DFT results

Formula  Symmetry  System  Functional  Wire-grid extinction ratio at 266 nm [dB]  Wire-grid transmittance at 266 nm [%]
TiTaSbO6  P-1  gap: HSE06, wavelength: 266, period: 100, width: 30, height: 292  Meep, on r²SCAN with the gap of HSE06  21.4  46